1. Sn<sub>2</sub>VHfS<sub>8</sub> (P3m1, trigonal), +1% biaxial strain in the (0001) plane, other dimensions held: LDA (remark: doubtful: the smearing may have much effect on the result) total magnetic moment per atom 0.09 μ_B/atom